DFT results

kyawthuite (BiSbO4), Ge substitutional on Sb | r2SCAN, against HSE06's band edges | acceptor ionization energy of the dopant 0.96 eV | distance of the deepest charge transition level from the closer band edge 0.96 eV